## V_O with 2 N substituting for 2 adjacent O, near the amorphous Al₂O₃/amorphous SiO₂ interface, at a depth of 1.2 Å in amorphous Al₂O₃ from interface 1
TASK results
remark: one site in one model; one charge is only metastable; the glass itself may hold the carrier; includes a wider rearrangement of the stack; an unsure charge correction; the same calculation in HSE06 missed its lab check
(-2/-3) charge transition level above the VBM of amorphous Al₂O₃: 6.47 eV